Simulation summary

When CsS3V (P-1, no. 2) is calculated with DFT (PBEsol), the lattice constant a is 5.807 Å, the lattice constant b is 7.066 Å, the lattice constant c is 7.769 Å, the density is 3.452 g/cm³, the mean distance to the nearest neighbour is 2.416 Å and the shortest distance between two atoms is 2.150 Å.
We ran DFT (PBEsol) on HfO6Sr2Zr (P4/m, no. 83) and found that its volume is 13.6 Å³/atom.